First-principles data

Formula & Symmetry & Case & Functional & Remark & Result & observed \\
\hline
hcp Al & P63/mmc & - & DFT-PBEsol & - & elastic constant C13 56.23 GPa; elastic constant C33 114.2 GPa; elastic constant C44 11.39 GPa; Hill-averaged Poisson ratio 0.378; polycrystalline P-wave velocity 6.266 km s⁻¹; S-wave velocity of the polycrystalline material 2.773 km s⁻¹ & Al (Fm-3m): Poisson's ratio = 0.34 (pure, soft), longitudinal speed of sound = 6400 m/s (298 K); Al (phase not stated): transverse speed of sound = 3.04 km/s (298 K, orientation average) \\
M-type lutetium tantalate & C2/c, #15 & -0.5% biaxial strain in the (010) plane & CHGNet 0.3.0 (machine-learned potential) & - & E_strained − E_unstrained 0.594 meV per atom; average in-plane normal stress (+ tensile, − compressive) -1.615 GPa & - \\
zinc indium selenide (ZnIn₂Se₄) & Fd3̄m, #227 & - & DFT-PBE & - & density 5.614 g cm⁻³; mean nearest-neighbor separation 2.605 Å; lattice parameter a 11.31 Å; shortest interatomic distance involving In 2.777 Å & ZnIn2Se4 (defect chalcopyrite, I-4): density = 5.44 g/cm³ \\
La₂CoZrO₆ & Fm3̄m, #225 & - & DFT-HSE06 & not the ground state & total magnetic moment per atom 0.30 μB/atom & - \\